Simulation summary

formula  symmetry  system  functional  result
VW  P4/nmm  (101) surface, 8.2 Å film  r2SCAN+SOC  DOS within ~0.2 eV of E_F 0.757 states/eV per atom
Cr5MnTa6(001) surface  Immm, orthorhombic  13.0 Å thick layer  DFT-HSE06  DOS within ~0.2 eV of E_F 0.831 states/eV per atom
LaSi3Ta  -  (11-20)-oriented film, roughly 9 angstroms thick, using the ordered phase's crystallographic axes, outermost silicon atoms replaced by germanium  HISS  DOS within ~0.2 eV of E_F 0.501 states/eV per atom
NiCu4  -  (110) film, about 8 Å thick ({210} on the underlying cubic axes), with Co for the outermost Cu  vdW-DF-cx  DOS within ~0.2 eV of E_F 1.345 states/eV per atom; degree of spin polarisation around E_F -72.19 %; largest local magnetic moment (spin contribution) 1.895 Bohr magnetons
SSe3SnTa  Pm, monoclinic  -  optPBE-vdW  DOS within ~0.2 eV of E_F 0.389 states/eV per atom
As2BaIr(100) surface  Cmcm, orthorhombic  11.5 Å thick layer  HSE12  DOS within ~0.2 eV of E_F 0.299 states/eV per atom
titanium  P6/mmm, hexagonal  -  r2SCAN+rVV10  DOS within ~0.2 eV of E_F 0.832 states/eV per atom; avg. Fermi velocity v_F 2.265 10⁵ m/s
Pd2V(100) surface  Immm, orthorhombic  6.7 Å thick layer  DFT-PBEsol  DOS within ~0.2 eV of E_F 1.158 states/eV per atom; degree of spin polarisation around E_F 17.89 %; largest local magnetic moment (spin contribution) 0.983 Bohr magnetons